| formula | symmetry | system | method | remark | result |
|---|---|---|---|---|---|
| cubic titanium carbide TiC | Fm-3m | Mn diffusion by exchange with a vacancy, on C's site, paired with a vacancy of C | PBEsol on r²SCAN geometries | - | μ(Mn) in the lowest-energy state 1.22 μ_B |
| cubic Cu | Fm-3m | manganese as a solute on the (111) face, unreconstructed, with the B step (close-packed, with a triangular microfacet), on the vicinal (332) surface with terraces 11.7 Å wide, one Mn per 7.6 Å of step, with Mn as an adatom on the terrace, in an fcc hollow | PBEsol | - | μ(Mn) 4.2 μ_B |
| cubic Ru-Al compound RuAl | Pm-3m | Mn occupying the Ru site at the (110) glide plane, sheared to the top of the [001] slip barrier, | r2SCAN | this method probably overstates the magnetism | local magnetic moment on Mn in the site adjacent to the fault plane 3.68 μ_B; magnetic moment of the manganese atom at a site remote from the fault plane 3.43 μ_B |
| cubic Ni-Al compound NiAl | Pm-3m | Mn incorporated on the Ni sublattice | PBEsol on r²SCAN geometries | - | μ(Mn) 1.33 μ_B |